YPt2Al3 (space group P-3m1), neutral N interstitial, 54-atom cell, from the pure elements / BEEF-vdW (remark: doubtful: it includes the strain energy of another functional's geometry) / energy of formation -1.02 eV
Hf5Si3 (space group P6_3/mcm), iron dopant on a silicon site, 1 in 12 / HSE06 / DOS within ~0.4 eV of EF 0.369 states/eV per atom / spin polarization around the Fermi energy -2.07 % / total spin magnetic moment of the cell 2.83 μB / max. atomic spin moment ms 2.950 μB
TiTaRuAl5 (space group P4/mmm) / PBEsol+SOC / DOS within ~0.4 eV of EF 0.641 states/eV per atom
CoIn8 (space group P-62m) / PBEsol / DOS within ~0.2 eV of EF 0.436 states/eV per atom / Hill-averaged shear modulus GH 13.84 GPa / modulus of elasticity (Hill average) 38.30 GPa / second-order elastic constant C11 66.11 GPa / second-order elastic constant C12 50.84 GPa / second-order elastic constant C13 46.86 GPa
V8Ir (space group I4/mmm), (1 0 0) surface, 13.3 Å film / r²SCAN / workfunction 3.95 eV
Nb4SnC2P (space group P-6m2), (11-20) surface, 8.1 Å film / PBEsol / workfunction 4.00 eV
Ni3N (space group P6_322), phosphorus dopant on a nitrogen site, 25% P / PBEsol+DMFT / largest screened d-shell local moment in the paramagnetic phase 0.100 μB / instantaneous d-shell moment (maximum over sites) 1.074 μB
Hg2Zn3Se3Te2 (space group Cm) / PET-OMat-S (machine-learned potential) / atomic volume 28.6 A^3/atom
Nb2IrCo3 (space group P6_3/mmc) / HSE12s / DOS within ~0.4 eV of EF 0.636 states/eV per atom
V2WB6 (space group P6/mmm), neutral B vacancy, 27-atom cell / r²SCAN / DOS within ~0.4 eV of EF 0.367 states/eV per atom
ordered YGa0.2Al0.8 (space group P4/mmm), (1 1 0) surface, 5.0 Å film / MACE-MPA-0 (machine-learned potential) / E_surf 1.04 J/m2
MgHfSn2 (space group R-3m), (10-10) surface, 5.7 Å film / MS-PBEl (remark: doubtful: it includes the strain energy of another functional's geometry) / E_surf 0.89 J/m2
L12 Ni3Fe (space group Pm-3m), Ru substituting for Ni, 1 in 24 / PBEsol (remark: doubtful) / total spin magnetic moment of the cell 37.02 μB
Ni7GaAs2 (space group I4/mmm), (1 0 0) surface, 5.4 Å film / LDA (remark: doubtful: the cells may differ in a second way, such as a distortion that only some of them made, so their differences needn't come from the stated change) / DOS within ~0.2 eV of EF 0.744 states/eV per atom
CsK2ScP2O8 (space group P-3m1), calcium dopant on a potassium site, 1 in 4 / r²SCAN / cell length a 5.614 Å / c-axis length 7.448 Å / mean distance between the dopant and its 7 nearest neighbours 2.626 Å / change in average atomic volume -1.505 %
GeBi2Sb2Te7 (space group P-3m1), neutral missing antimony atom, 36-atom cell, from the pure elements / HSE06 (remark: doubtful: it includes the strain energy of another functional's geometry) / energy of formation 1.73 eV
Ga7AlP3As5 (space group Cm), sulfur dopant on an arsenic site (site 4 of 5), 1 in 10 / MACE-MPA-0 (machine-learned potential) / substitutional energy -0.28 eV
Sr2AlNbO6 (space group Fm-3m), Ga substituting for Al, 1 in 4 / PBEsol / substitutional energy 3.16 eV
CaPtGe (space group P2_1/c), (0 0 1) surface, 7.0 Å film / HISS / calculated band gap Eg 0.00 eV
Rb2TeBr2Cl2I2 (space group C2/m) / PBEsol / longitudinal sound speed in the polycrystalline material 2.040 km/s / transverse sound velocity vt of the polycrystalline aggregate 1.088 km/s / θD from the mean sound velocity 109.9 K
In2Ga3P4As (space group Imm2), (1 0 0) surface, 6.0 Å film / PBEsol / average nearest-neighbor distance 2.420 Å / vertical distance between the film's topmost and bottommost nuclei 4.618 Å / minimum atomic pair distance r_min 2.351 Å
HfWTi2O8 (space group Cmmm), (010) surface, 10.0 Å film / SevenNet-l3i5 (machine-learned potential) / E_surf 0.62 J/m2
Ag2Sn3Se8 (space group C2/m) / PBEsol / B0 47 GPa
In5AlAs2Sb4 (space group Pm), Hf substituting for In (site 1 of 5), 1 in 10 / r²SCAN (remark: doubtful) / substitutional energy 0.96 eV